With DFT-HSE06, we obtain for the (Ba_Hf + v_O) complex in baddeleyite-type hafnium oxide (charge -3, spin 1/2, on the O site with 3 Hf at a mean 2.08 Å, about C1 symmetry, nucleus: Hf with 6 O at 2.15 to 2.41 Å, with the most spin) (remark: hardly checked against measurements for such a metal; the orbital term is left out, and may be large; the isotropic part lacks core polarization) an isotropic hyperfine coupling constant of ¹⁷⁷Hf of 137 MHz and a ¹⁷⁷Hf dipolar HFC A_dip (A∥ = A_iso + 2A_dip) of -9.54 MHz.